Task: estimate the r2SCAN+rVV10 result for CdSnTe<sub>4</sub>Tl<sub>2</sub> (110) (space group I-42m, No. 121) (terminated by a half-occupied layer of Tl, with Te beneath, from the bulk band edges).
Answer: electron affinity 3.8 eV

Q: What does HSE06 give for Cl<sub>18</sub>K<sub>2</sub>Nb<sub>6</sub>Sr (10-11) (space group R-3, No. 148) (Cl-terminated, with Sr beneath, from the bulk band edges)?
A: The electron affinity is 3.8 eV.

Task: estimate the HSE06 result for B<sub>9</sub>Cs<sub>4</sub>S<sub>9</sub> (1-10) (space group P-1, No. 2) (S-terminated, with Cs beneath, from the bulk band edges).
Answer: electron affinity 1.4 eV

Task: estimate the r2SCAN result for BiCaO<sub>3</sub> (001) (space group P2<sub>1</sub>/c, No. 14) (CaO-terminated, with CaO beneath, from the bulk band edges).
Answer: electron affinity 3.0 eV

Q: What does r2SCAN give for half-Heusler titanium nickel stannide (111) (Sn-terminated, with Ni beneath, from the bulk band edges)?
A: The electron affinity is 3.9 eV.

Task: estimate the r2SCAN result for Ba<sub>3</sub>O<sub>5</sub>SSc<sub>2</sub> (113) (space group P4/mmm, No. 123) (terminated by a half-occupied layer of Sc<sub>2</sub>S, with 2 O beneath, from the bulk band edges).
Answer: electron affinity -0.2 eV

Task: estimate the HSE06 result for Ga<sub>2</sub>NiSe<sub>4</sub> (0001) (space group P-3m1, No. 164) (Se-terminated, with Ga beneath, from the bulk band edges).
Answer: electron affinity 3.7 eV

Q: What does r2SCAN+rVV10 give for spinel MgSe<sub>4</sub>Y<sub>2</sub> (111) (terminated by a half-occupied layer of Y, with Mg beneath, from the bulk band edges)?
A: The electron affinity is 3.4 eV.

Task: estimate the r2SCAN result for rhombohedral aluminium carbide (10-11) (Al-terminated, with C, Al and C beneath, from the bulk band edges).
Answer: electron affinity 2.7 eV

Task: estimate the r2SCAN result for calcium carbodiimide (100) (space group Pnma, No. 62) (N-terminated, with Ca beneath, from the bulk band edges).
Answer: electron affinity 0.7 eV

Q: What does r2SCAN+rVV10 give for Cd<sub>3</sub>HgTe<sub>4</sub> (102) (space group I-42m, No. 121) (Cd3HgTe4-terminated, with Cd3HgTe4 beneath, from the bulk band edges)?
A: The electron affinity is 4.7 eV.

Q: What does r2SCAN+rVV10 give for Cd<sub>2</sub>Se<sub>3</sub>Zn (010) (space group Imm2, No. 44) (CdSe-terminated, with ZnSe beneath, from the bulk band edges)?
A: The electron affinity is 4.8 eV.